Computed values

formula, symmetry, functional, energy separation to the next valence band of the same spin [eV]
K₂Y₂NpSe₆, #12, r2SCAN+rVV10, 0.00